DFT results

Zn substituting for Fe in TlFe2Se2 in I4/mmm (sublattice concentration 1/10) was studied in PBEsol+DMFT, where its maximum PM-phase persistent d-shell moment equals 2.869 μB and its largest unscreened (instantaneous) d-shell local moment equals 2.984 μB.
Sn substituting for Tl in Tl2AgPdCl6 in Fm-3m (sublattice concentration 1/8) was studied in PBEsol+DMFT, where its maximum PM-phase persistent d-shell moment equals 0.369 μB and its largest unscreened (instantaneous) d-shell local moment equals 1.069 μB.
A neutral S vacancy (site 5 of 6) in VWS3Te in P3m1 (36 atoms/cell) was studied in PBEsol+DMFT, where its maximum PM-phase persistent d-shell moment equals 0.735 μB and its largest unscreened (instantaneous) d-shell local moment equals 1.948 μB.
Within PBEsol+DMFT, a neutral Co antisite on the Rh site in CoRh3La8 in R-3m (24 atoms/cell) is found to have a maximum PM-phase persistent d-shell moment of 0.075 μB and a largest unscreened (instantaneous) d-shell local moment of 1.395 μB.
Cs substituting for Rb in MnRb2Br4 in I4/mmm (sublattice concentration 1/8) was studied in PBEsol+DMFT, where its maximum PM-phase persistent d-shell moment equals 4.855 μB and its largest unscreened (instantaneous) d-shell local moment equals 4.870 μB.
Within PBEsol+DMFT, P substituting for N in H4MnAs3NS6 in R3 (sublattice concentration 1/4) is found to have a maximum PM-phase persistent d-shell moment of 4.798 μB and a largest unscreened (instantaneous) d-shell local moment of 4.819 μB.
Within PBEsol+DMFT, Al substituting for Ge (next to 6 Fe and 3 Ta) in TaFeGe in P-62m (11.1% Al) (remark: doubtful: the result may owe much to the strain of another method's geometry) is found to have a maximum PM-phase persistent d-shell moment of 1.312 μB and a largest unscreened (instantaneous) d-shell local moment of 2.041 μB.
Within PBEsol+DMFT, ZrNbSb in I4/mmm is found to have a maximum PM-phase persistent d-shell moment of 0.083 μB, a largest unscreened (instantaneous) d-shell local moment of 1.698 μB and a quasiparticle mass enhancement of 1.052.
NbTaN in P-3m1 was studied in PBEsol+DMFT, where its maximum PM-phase persistent d-shell moment equals 0.054 μB and its largest unscreened (instantaneous) d-shell local moment equals 1.677 μB.
Mn2TiSe4 in Cm was studied in PBEsol+DMFT, where its maximum PM-phase persistent d-shell moment equals 4.708 μB and its largest unscreened (instantaneous) d-shell local moment equals 4.740 μB.
Within PBEsol+DMFT, PdRhFe(110) surface in P4/nmm (thickness t = 3.8 Å) is found to have a maximum PM-phase persistent d-shell moment of 2.919 μB and a largest unscreened (instantaneous) d-shell local moment of 3.051 μB.
Within PBEsol+DMFT, vanadium substituting for Sc in NiAs-type scandium monotelluride (sublattice concentration 1/24) is found to have a maximum PM-phase persistent d-shell moment of 3.582 μB and a largest unscreened (instantaneous) d-shell local moment of 3.714 μB.
Within PBEsol+DMFT, MnAg8Cu2 in C2/m is found to have a maximum PM-phase persistent d-shell moment of 3.824 μB and a largest unscreened (instantaneous) d-shell local moment of 3.897 μB.
Mn substituting for As (6-fold site) in As2Se3 in C2/m (1 in 12) was studied in PBEsol+DMFT, where its maximum PM-phase persistent d-shell moment equals 4.152 μB and its largest unscreened (instantaneous) d-shell local moment equals 4.252 μB.
Within PBEsol+DMFT, P substituting for O (next to 2 Ni) in Ni2Y2O7 in Fd-3m (sublattice concentration 1/28) is found to have a maximum PM-phase persistent d-shell moment of 1.129 μB and a largest unscreened (instantaneous) d-shell local moment of 1.510 μB.
Mg substituting for Al in A15 AlMo3 (sublattice concentration 1/8) was studied in PBEsol+DMFT, where its maximum PM-phase persistent d-shell moment equals 0.060 μB and its largest unscreened (instantaneous) d-shell local moment equals 1.760 μB.
Within PBEsol+DMFT, a neutral Sb antisite on the Ni site in NiSbAs in Pmn21 (24 atoms/cell) is found to have a maximum PM-phase persistent d-shell moment of 0.062 μB and a largest unscreened (instantaneous) d-shell local moment of 0.995 μB.
V3TiS8 in Immm was studied in PBEsol+DMFT, where its maximum PM-phase persistent d-shell moment equals 0.538 μB, its largest unscreened (instantaneous) d-shell local moment equals 1.871 μB and its quasiparticle mass enhancement equals 1.406.
RbMnAs in P4/nmm was studied in PBEsol+DMFT (remark: doubtful: this method may have relaxed the cell to another structure than the given one), where its maximum PM-phase persistent d-shell moment equals 3.331 μB and its largest unscreened (instantaneous) d-shell local moment equals 3.539 μB.
NiPdCo6 in P3m1 was studied in PBEsol+DMFT, where its maximum PM-phase persistent d-shell moment equals 1.256 μB and its largest unscreened (instantaneous) d-shell local moment equals 1.767 μB.
A neutral Fe vacancy in SnFeMn2 in F-43m (32 atoms/cell) was studied in PBEsol+DMFT, where its maximum PM-phase persistent d-shell moment equals 3.040 μB and its largest unscreened (instantaneous) d-shell local moment equals 3.311 μB.
Au substituting for Co (site 2 of 3) in FeCo in P-3m1 (sublattice concentration 1/18) was studied in PBEsol+DMFT, where its maximum PM-phase persistent d-shell moment equals 2.392 μB and its largest unscreened (instantaneous) d-shell local moment equals 2.672 μB.
A two-dimensional structure of MnCaCl4 in P2/m (2 monolayers) was studied in PBEsol+DMFT, where its maximum PM-phase persistent d-shell moment equals 4.877 μB and its largest unscreened (instantaneous) d-shell local moment equals 4.889 μB.
VMo3S6Se2 in P3m1 was studied in PBEsol+DMFT, where its maximum PM-phase persistent d-shell moment equals 0.556 μB and its largest unscreened (instantaneous) d-shell local moment equals 1.842 μB.